Simulation summary

Ag3Zn3Pt2La4 (Fmm2)
functional: PET-OMAD-S (machine-learned potential)
remark: doubtful: it relaxed to a cell whose proportions differ from the given one's by over 8%
energy of formation: -0.60 eV/atom

ordered ZnS0.2Se0.6Te0.2 (Imm2)
functional: AM05
remark: doubtful: it includes the strain energy of another functional's geometry
energy of formation: -0.53 eV/atom

RuInAgH6 (P312)
functional: DFT (PBEsol)
energy of formation: 0.08 eV/atom

Bi4Sb2S3 (P-3m1)
functional: r2SCAN+D3(BJ)
energy of formation: -0.19 eV/atom

IrLaSiN (P4/nmm)
functional: r2SCAN meta-GGA
energy of formation: -1.41 eV/atom

In3Ga2AlAs6 (P3m1)
functional: PET-MAD-S 1.6 (machine-learned potential)
energy of formation: -0.40 eV/atom

Al3BAs4 (R3m)
functional: HSE06 hybrid DFT
energy of formation: -0.32 eV/atom

TiTeSe4 (C2/m)
functional: HSE06+D3(BJ)
energy of formation: -0.60 eV/atom